Calculated properties

When KRbLi2Te2 (P4mm, tetragonal) is calculated with optB88-vdW (remark: doubtful: it includes the strain energy of another functional's geometry), the energy of mixing from RbLiTe and KLiTe in the P4/nmm structure is 4.592 meV/atom.